r²SCAN+rVV10 gives Sr4SiP4 (#218) a lattice thermal conductivity along the most conductive direction at room temperature (BTE, r2SCAN) of 4.19 W/(m K).
r2SCAN predicts that In5Se5Br (Pmn21) has a lattice thermal conductivity along the most conductive direction at room temperature (BTE, r2SCAN) of 0.63 W/(m K).
r²SCAN+rVV10 gives HgZn2Te3 (Cc) a lattice thermal conductivity along the most conductive direction at room temperature (BTE, r2SCAN) of 1.87 W/(m K).
r2SCAN predicts that chalcopyrite AgGaS2 (#122) has a lattice thermal conductivity along the most conductive direction at room temperature (BTE, r2SCAN) of 1.10 W/(m K).
r2SCAN gives Cu3In2GaS6 (#5) a lattice thermal conductivity along the most conductive direction at room temperature (BTE, r2SCAN) of 7.12 W/(m K).
r2SCAN predicts that Sr6CdHf(BO3)6 (#148) has a lattice thermal conductivity along the most conductive direction at room temperature (BTE, r2SCAN) of 1.79 W/(m K).
r2SCAN predicts that CuHg2AlS4 (#82) has a lattice thermal conductivity along the most conductive direction at room temperature (BTE, r2SCAN) of 0.87 W/(m K).
r²SCAN+rVV10 predicts that ZnTe (F-43m) (temperature: 300) has a lattice thermal conductivity along the most conductive direction at room temperature (BTE, r2SCAN) of 20.55 W/(m K), a direction-averaged phonon thermal conductivity of the isotopically pure crystal at room temperature from the Boltzmann transport equation with r2SCAN of 21.49 W/(m K), a Γ_4ph/Γ_total of heat-carrying phonons at room temperature (r2SCAN, BTE) of 26.8 %, a r2SCAN BTE mean free path Λ50 at 50% thermal conductivity accumulation at room temperature of 451.9 nm, a lattice thermal conductivity κa at room temperature from r2SCAN BTE calculations of 20.55 W/(m K) and a r2SCAN lattice thermal conductivity κL in the b direction at room temperature from the phonon Boltzmann equation of 20.55 W/(m K). In experiments on ZnTe (F-43m), the thermal conductivity is 0.18 W/(cm K), or 18 W/(m K) (cubic, 300 K).
r²SCAN+rVV10 gives HgZn3Te4 (I-42m) (temperature: 300) a lattice thermal conductivity along the most conductive direction at room temperature (BTE, r2SCAN) of 2.95 W/(m K), a direction-averaged phonon thermal conductivity of the isotopically pure crystal at room temperature from the Boltzmann transport equation with r2SCAN of 2.86 W/(m K), a Γ_4ph/Γ_total of heat-carrying phonons at room temperature (r2SCAN, BTE) of 23.1 %, a r2SCAN BTE mean free path Λ50 at 50% thermal conductivity accumulation at room temperature of 62.0 nm, a lattice thermal conductivity κa at room temperature from r2SCAN BTE calculations of 2.95 W/(m K) and a r2SCAN lattice thermal conductivity κL in the b direction at room temperature from the phonon Boltzmann equation of 2.95 W/(m K).
r2SCAN predicts that monoclinic double perovskite Sr2ScNbO6 has a lattice thermal conductivity along the most conductive direction at room temperature (BTE, r2SCAN) of 3.31 W/(m K).
r²SCAN+rVV10 predicts that La3YSe6 (R-3) has a lattice thermal conductivity along the most conductive direction at room temperature (BTE, r2SCAN) of 2.31 W/(m K).
r2SCAN predicts that RbGeIO6 (#149) has a lattice thermal conductivity along the most conductive direction at room temperature (BTE, r2SCAN) of 8.51 W/(m K).
r2SCAN gives Cu2CdSiTe2S2 (#42) (temperature: 300) a lattice thermal conductivity along the most conductive direction at room temperature (BTE, r2SCAN) of 2.59 W/(m K), a direction-averaged phonon thermal conductivity of the isotopically pure crystal at room temperature from the Boltzmann transport equation with r2SCAN of 2.31 W/(m K), a Γ_4ph/Γ_total of heat-carrying phonons at room temperature (r2SCAN, BTE) of 17.9 %, a r2SCAN BTE mean free path Λ50 at 50% thermal conductivity accumulation at room temperature of 56.4 nm, a lattice thermal conductivity κa at room temperature from r2SCAN BTE calculations of 2.41 W/(m K) and a r2SCAN lattice thermal conductivity κL in the b direction at room temperature from the phonon Boltzmann equation of 2.59 W/(m K).
r2SCAN predicts that MgZn2P2 (P-3m1) has a lattice thermal conductivity along the most conductive direction at room temperature (BTE, r2SCAN) of 3.81 W/(m K).
r2SCAN gives In5As3S3 (#8) (temperature: 300) a lattice thermal conductivity along the most conductive direction at room temperature (BTE, r2SCAN) of 7.28 W/(m K), a direction-averaged phonon thermal conductivity of the isotopically pure crystal at room temperature from the Boltzmann transport equation with r2SCAN of 6.66 W/(m K), a Γ_4ph/Γ_total of heat-carrying phonons at room temperature (r2SCAN, BTE) of 10.9 %, a r2SCAN BTE mean free path Λ50 at 50% thermal conductivity accumulation at room temperature of 194.9 nm, a lattice thermal conductivity κa at room temperature from r2SCAN BTE calculations of 7.02 W/(m K) and a r2SCAN lattice thermal conductivity κL in the b direction at room temperature from the phonon Boltzmann equation of 5.72 W/(m K).
r2SCAN gives dolomite CaMg(CO3)2 (R-3) a lattice thermal conductivity along the most conductive direction at room temperature (BTE, r2SCAN) of 7.63 W/(m K).
r²SCAN+rVV10 gives In2TeSe4 (I4/m) a lattice thermal conductivity along the most conductive direction at room temperature (BTE, r2SCAN) of 3.94 W/(m K) and a phonon thermal conductivity at 50 nm grain size normalized to the bulk value (r2SCAN with dispersion, 300 K) of 52 %.
r2SCAN predicts that ScIn3S6 (#146) has a lattice thermal conductivity along the most conductive direction at room temperature (BTE, r2SCAN) of 3.10 W/(m K).
r2SCAN predicts that Ga2GeTe (#122) has a lattice thermal conductivity along the most conductive direction at room temperature (BTE, r2SCAN) of 10.10 W/(m K).
r2SCAN gives forsterite (Mg2SiO4) a lattice thermal conductivity along the most conductive direction at room temperature (BTE, r2SCAN) of 14.00 W/(m K).
r2SCAN gives Mg2Te3O8 (#15) a lattice thermal conductivity along the most conductive direction at room temperature (BTE, r2SCAN) of 3.97 W/(m K).
r²SCAN+rVV10 predicts that K4ZnP2 (#166) has a lattice thermal conductivity along the most conductive direction at room temperature (BTE, r2SCAN) of 1.69 W/(m K).
r2SCAN gives ilmenite-type ZnSnO3 a lattice thermal conductivity along the most conductive direction at room temperature (BTE, r2SCAN) of 7.61 W/(m K) and a r2SCAN isotope effect P = (κ_pure − κ_nat)/κ_nat on the lattice thermal conductivity at room temperature of 1.21 %.
r2SCAN predicts that ZnIn2O4 (#91) (temperature: 300) has a lattice thermal conductivity along the most conductive direction at room temperature (BTE, r2SCAN) of 10.44 W/(m K), a direction-averaged phonon thermal conductivity of the isotopically pure crystal at room temperature from the Boltzmann transport equation with r2SCAN of 9.79 W/(m K), a Γ_4ph/Γ_total of heat-carrying phonons at room temperature (r2SCAN, BTE) of 5.2 %, a r2SCAN BTE mean free path Λ50 at 50% thermal conductivity accumulation at room temperature of 156.5 nm, a lattice thermal conductivity κa at room temperature from r2SCAN BTE calculations of 9.41 W/(m K) and a r2SCAN lattice thermal conductivity κL in the b direction at room temperature from the phonon Boltzmann equation of 9.41 W/(m K).
r2SCAN predicts that AlSb (F-43m) has a lattice thermal conductivity along the most conductive direction at room temperature (BTE, r2SCAN) of 61.50 W/(m K).
r2SCAN gives AgMg2AlTe4 (#82) (temperature: 300) a lattice thermal conductivity along the most conductive direction at room temperature (BTE, r2SCAN) of 3.07 W/(m K), a direction-averaged phonon thermal conductivity of the isotopically pure crystal at room temperature from the Boltzmann transport equation with r2SCAN of 2.98 W/(m K), a Γ_4ph/Γ_total of heat-carrying phonons at room temperature (r2SCAN, BTE) of 23.9 %, a r2SCAN BTE mean free path Λ50 at 50% thermal conductivity accumulation at room temperature of 109.2 nm, a lattice thermal conductivity κa at room temperature from r2SCAN BTE calculations of 3.07 W/(m K) and a r2SCAN lattice thermal conductivity κL in the b direction at room temperature from the phonon Boltzmann equation of 3.07 W/(m K).
r2SCAN predicts that CaMg3SiN4 (I41/a) has a lattice thermal conductivity along the most conductive direction at room temperature (BTE, r2SCAN) of 4.94 W/(m K).
r2SCAN predicts that BaCuScS3 (#63) has a lattice thermal conductivity along the most conductive direction at room temperature (BTE, r2SCAN) of 4.32 W/(m K).
r2SCAN predicts that GeSi3O8 (P3221) has a lattice thermal conductivity along the most conductive direction at room temperature (BTE, r2SCAN) of 6.92 W/(m K).
r²SCAN+rVV10 predicts that Cu3In2GaSe6 (#5) has a lattice thermal conductivity along the most conductive direction at room temperature (BTE, r2SCAN) of 6.08 W/(m K).
r2SCAN gives LiYSiO4 (P21/c) a lattice thermal conductivity along the most conductive direction at room temperature (BTE, r2SCAN) of 8.06 W/(m K).
r2SCAN predicts that BiGa2Al(BO3)4 (#5) has a lattice thermal conductivity along the most conductive direction at room temperature (BTE, r2SCAN) of 6.33 W/(m K).